First-principles data

1. UBC in Cmcm, neutral B vacancy, 24-atom cell: GGA-PBEsol density of states within about 0.4 eV of the Fermi level 1.310 states/eV per atom
2. Zn6Pt3Sr2, (10-10) surface slab, ~13 Å thick, indexed on the ordered crystal's axes, outermost Pt replaced by Ag: r²SCAN work function 3.37 eV
3. AgNiZr4 in #124, (101)-oriented surface, 4.1 Å thick film: GGA-PBEsol surface energy 1.78 J/m2
4. LaMgSb2 in #129, neutral Mg on the Sb site (Mg_Sb) (8-fold site), 32-atom supercell: HSE density of states within about 0.4 eV of the Fermi level 0.421 states/eV per atom
5. Ti6GeSi2 in #157, neutral Ge-site vacancy (V_Ge), 54-atom supercell: LDA density of states within about 0.4 eV of the Fermi level 0.813 states/eV per atom
6. ScY3C2Se2 in #156, (11-20)-oriented surface, 9.1 Å thick film: HSE calculated smallest direct gap 0.996 eV
7. AlHf8 in #139, (001)-oriented surface, 8.5 Å thick film: optB88-vdW (remark: doubtful: it includes the strain energy of another functional's geometry) surface energy 1.92 J/m2
8. monoclinic scandium(III) oxide, Ti on the Sc site (Ti_Sc) (site 2 of 3), 1 in every 18 substituted: r²SCAN substitution energy 2.08 eV
9. CaC12 in P6/mmm, sheet, 3 layers: rev-vdW-DF2 density of states within about 0.2 eV of the Fermi level 0.192 states/eV per atom
10. Zn4Au4ScYSr2 in #12: SevenNet-l3i5 (machine-learned potential) shear modulus (Hill average) 15.38 GPa, Young's modulus (Hill average) 42.10 GPa, highest zone-centre vibration of the computed cell 167.8 cm⁻¹, energy of mixing from SrYAu2Zn2 and SrScAu2Zn2 in the P-3m1 structure 3.644 meV/atom, Poisson's ratio (Hill average) 0.368, longitudinal speed of sound in a polycrystal 3.000 km/s
11. WSTe in #216, (110)-oriented surface, 9.0 Å thick film: r²SCAN work function 4.93 eV
12. W2TaS4Se2 in #8: LDA density of states within about 0.4 eV of the Fermi level 0.309 states/eV per atom
13. Re2SSe2Te in P-1: r2SCAN+D3(BJ) hole mass (harmonic mean over directions) 0.902 m_e
14. LaO2 in #71, (010)-oriented surface, 13.2 Å thick film: HSE mean distance to the nearest neighbour 2.037 Å, distance between the film's outermost nuclei 12.61 Å, shortest distance between two atoms 1.469 Å
15. TaZrScO6 in #102, neutral Ta-site vacancy (V_Ta), 36-atom supercell: r²SCAN net spin moment of the cell 5 μB, largest spin moment on one atom 1.111 μB
16. PdRh4Ti5 in #123, (110)-oriented surface, 8.2 Å thick film: r²SCAN density of states within about 0.2 eV of the Fermi level 0.869 states/eV per atom